compound & functional & Hirshfeld partial charge on the Cu atom of the first reactant [e] & d(Cl–H) of the reacting bond in the second reactant [Å] & Mayer's bond order for the reacting chlorine-hydrogen bond in the second-listed reactant & Hirshfeld partial charge on the Cl atom of the second reactant [e] \\
\hline
formation of CuHClI from CuI and HCl by gas-phase oxidative addition & ωB97X-D3(BJ) & 0.36 & 1.28 & 0.99 & -0.13 \\